- Cd3S2Te (11-20) surface (P3m1), 10.7 Å thick: mTASK EA 2.98 eV
- CsIO6Pd (11-20) surface (P312), 7.7 Å thick: r2SCAN+D3(BJ)-ATM EA 5.75 eV
- AgBO2 (I-42d), (110) surface, 11.5 Å film: DFT (r2SCAN) EA 4.02 eV
- Hf2SSe3, sheet: HISS EA 4.83 eV
- HfMg2O4 (100) surface (C2/m), 10.6 Å thick: rev-vdW-DF2 EA 2.56 eV
- CsVCl6 (C2/m), (010) surface, 17.2 Å film: HSE03 EA 6.14 eV
- Sn2HgS3 (I4/mmm), (110) surface, 11.5 Å film: DFT-LDA EA 4.23 eV
- BaCaSn, (001) thin film, ~10 Å thick, outermost Ba replaced by Sr: hybrid DFT (HSE06) EA 2.21 eV
- Ga2Al3AsSb4 (Cm), (010) surface, 6.4 Å film: r2SCAN+D3(BJ)-ATM EA 4.76 eV
- RbClF (I4/mmm), (110) surface, 8.4 Å film: rSCAN EA 2.86 eV
- Lu2MoO6 (101) surface (I-42m), 11.6 Å thick: DFT (r2SCAN) EA 3.18 eV
- In3P2Sb (Cmc21), (110) surface, 4.2 Å film: hybrid DFT (HSE06) EA 3.23 eV
- CCsNSe (010) surface (Pnma), 12.7 Å thick: DFT (r2SCAN) EA 1.05 eV
- BiCuSeTe, Se_Te⁰ in a sheet, calculated in a cell of 32 atoms: PBEsol+D3 EA 4.88 eV
- NaMn3O6 (C2/m), (010) surface, 12.6 Å film: hybrid DFT (HSE06) EA 3.62 eV
- BaSrZnP2 (Cmc21), (100) surface, 6.4 Å film: sX-LDA EA 2.70 eV
- Ag2CdSiTe4 (100) surface (I-42m), 6.3 Å thick: hybrid DFT (HSE06) EA 3.37 eV
- CsLiPbSe2, (001) thin film, around 10 Å in thickness, indices relative to the ordered structure's axes: mTASK EA 0.69 eV
- Rb2KTcO4 (I-4), (100) surface, 12.7 Å film: DFT (PBEsol) EA 2.43 eV
- BaOSb2Sr3 (100) surface (I4mm), 5.0 Å thick: hybrid DFT (HSE06) EA 1.47 eV
- ClF2NaSn (110) surface (P2_1/m), 10.0 Å thick: HISS EA 1.82 eV
- AuBiSr (110) surface (F-43m), 5.0 Å thick: DFT (r2SCAN) EA 2.69 eV
- Ag2CaLi2P2 (10-11) surface (R-3m), 3.6 Å thick: HSE12 (remark: doubtful: this k-mesh is coarse for a metal) EA 2.54 eV
- Tl2Cu2SnSe4 (Fmm2), (110) surface, 8.0 Å film: DFT (r2SCAN) EA 4.36 eV